Ga2BP3 in P3m1, neutral B vacancy (site 2 of 2), 48-atom cell by HSE06 => calculated occupied-unoccupied gap 0.000 eV, maximum site-projected spin moment 0.135 Bohr magnetons